{"compound": "β-Li3PO4", "space_group": "Pmn21", "system": "(110) surface", "method": "the study of adsorption in HSE06+D4 (starting from r2SCAN's structures)", "adsorption energy E_ads of H2O calculated using HSE06 with the D4 dispersion correction [eV]": -0.80, "adsorption energy E_ads of NH3 calculated using HSE06 with the D4 dispersion correction [eV]": -0.73, "E_ads(H2O) − E_ads(NH3) (HSE06+D4) [eV]": -0.07}
{"compound": "Sc6WO12", "space_group": "R-3", "system": "(0001) surface", "method": "the study of adsorption in HSE06+D4 (starting from r2SCAN's structures)", "adsorption energy E_ads of H2O calculated using HSE06 with the D4 dispersion correction [eV]": -0.89, "adsorption energy E_ads of NH3 calculated using HSE06 with the D4 dispersion correction [eV]": -0.87, "E_ads(H2O) − E_ads(NH3) (HSE06+D4) [eV]": -0.02}